CaClSTl (R3m) by r2SCAN+rVV10 shifted to the HSE06 gap => optical absorption edge at 1 μm⁻¹ (direct transitions only) 3.96 eV, computed E_onset − Eg 0.69 eV, optical absorption edge at 10 μm⁻¹ (direct transitions only) 4.02 eV, optical absorption coefficient for vertical transitions at a wavelength of 589 nm 0.00 per μm, ideal solar cell efficiency for a 0.5 μm thick absorber with direct absorption only 0.1 %
calcium lead cadmium chloride (CaPbCdCl6) (P-31c) by r2SCAN shifted to the HSE06 gap+SOC => optical absorption edge at 1 μm⁻¹ (direct transitions only) 4.15 eV, computed E_onset − Eg 0.01 eV, optical absorption edge at 10 μm⁻¹ (direct transitions only) 4.34 eV, optical absorption coefficient for vertical transitions at a wavelength of 589 nm 0.00 per μm, ideal solar cell efficiency for a 0.5 μm thick absorber with direct absorption only 0.0 %